Calculated properties

crystal & space group & functional & result \\
\hline
UNdBr₆ & Amm2 & r2SCAN+rVV10 & effective mass of electrons in the layer plane 0.67 mₑ; electron DOS effective mass 0.53 mₑ; effective DOS Nc (T = 300 K) 9.6e+18 cm⁻³; energy distance to the next-lowest conduction band with the same spin orientation 0.29 eV; ΔE from CBM to opposite-spin CBM 0.15 eV; mh* 2.1 mₑ \\
GaAuTe₂ & P1 & r2SCAN+rVV10 & effective mass of electrons in the layer plane 0.40 mₑ; electron DOS effective mass 0.43 mₑ; effective DOS Nc (T = 300 K) 7e+18 cm⁻³; gap to the next-higher conduction band 1.03 eV; mh* 0.50 mₑ; in-plane hole mass 0.51 mₑ \\
C₈H₅CoKO₅ & C2/c & r2SCAN+rVV10 & effective mass of electrons in the layer plane 19 mₑ; electron DOS effective mass 7.1 mₑ; effective DOS Nc (T = 300 K) 4.8e+20 cm⁻³; energy distance to the next-lowest conduction band with the same spin orientation 0.00 eV; ΔE from CBM to opposite-spin CBM 0.03 eV; mh* 8.7 mₑ \\
NpH₂P₂O₆ & C2/m & r2SCAN+rVV10 & effective mass of electrons in the layer plane 6.6 mₑ; electron DOS effective mass 16 mₑ; effective DOS Nc (T = 300 K) 1.5e+21 cm⁻³; energy distance to the next-lowest conduction band with the same spin orientation 0.10 eV; mh* 7.0 mₑ; in-plane hole mass 4.6 mₑ \\
Be2(BO3)(OH)·H2O & P1 & r2SCAN+rVV10 & effective mass of electrons in the layer plane 0.57 mₑ; electron DOS effective mass 0.54 mₑ; effective DOS Nc (T = 300 K) 1e+19 cm⁻³; gap to the next-higher conduction band 2.57 eV; mh* 5.1 mₑ; in-plane hole mass 4.9 mₑ \\
DyIBr2 & C2/m & r2SCAN+rVV10 & effective mass of electrons in the layer plane 0.81 mₑ; electron DOS effective mass 0.92 mₑ; effective DOS Nc (T = 300 K) 2.2e+19 cm⁻³; gap to the next-higher conduction band 0.37 eV; mh* 1.2 mₑ; in-plane hole mass 1.6 mₑ \\
PbLiKSe₂ & C2/m & r2SCAN+rVV10 & effective mass of electrons in the layer plane 0.25 mₑ; electron DOS effective mass 0.34 mₑ; effective DOS Nc (T = 300 K) 4.9e+18 cm⁻³; gap to the next-higher conduction band 1.05 eV; mh* 2.0 mₑ; in-plane hole mass 2.4 mₑ \\
SnSbF5 & Pbcm & r2SCAN+rVV10 & effective mass of electrons in the layer plane 1.5 mₑ; electron DOS effective mass 1.5 mₑ; effective DOS Nc (T = 300 K) 4.4e+19 cm⁻³; gap to the next-higher conduction band 0.31 eV; mh* 3.8 mₑ; in-plane hole mass 3.2 mₑ \\
ScPSe4 & P-1 & r2SCAN+rVV10 & effective mass of electrons in the layer plane 0.62 mₑ; electron DOS effective mass 1.5 mₑ; effective DOS Nc (T = 300 K) 4.7e+19 cm⁻³; gap to the next-higher conduction band 0.69 eV; mh* 1.4 mₑ; in-plane hole mass 1.2 mₑ \\
YNaI₄ & P2/m & r2SCAN+rVV10 & effective mass of electrons in the layer plane 0.69 mₑ; electron DOS effective mass 3.4 mₑ; effective DOS Nc (T = 300 K) 1.6e+20 cm⁻³; gap to the next-higher conduction band 1.12 eV; mh* 1.4 mₑ; in-plane hole mass 1.4 mₑ \\
InIBr4 & C2/c & r2SCAN+rVV10 & effective mass of electrons in the layer plane 1.9 mₑ; electron DOS effective mass 3.5 mₑ; effective DOS Nc (T = 300 K) 1.7e+20 cm⁻³; gap to the next-higher conduction band 0.08 eV; mh* 3.2 mₑ; in-plane hole mass 2.3 mₑ \\
Ag₂SbBr₅ & Cm & r2SCAN+rVV10 & effective mass of electrons in the layer plane 0.66 mₑ; electron DOS effective mass 0.85 mₑ; effective DOS Nc (T = 300 K) 2e+19 cm⁻³; gap to the next-higher conduction band 0.73 eV; mh* 2.1 mₑ; in-plane hole mass 1.6 mₑ \\